DFT results

G0W0@r²SCAN predicts that BMoNb in Cmcm, orthorhombic has an inelastic lifetime τ of 2 eV electrons in the G0W0 approximation of 12.4 fs, a G0W0 electron inelastic mean free path at 2 eV of 5.4 nm, a G0W0 electron inelastic mean free path at 5 eV of 1.2 nm, a G0W0 hole lifetime at 2 eV of 12.2 fs and a hot-hole inelastic mean free path λ_h at 2 eV from one-shot GW of 4.3 nm.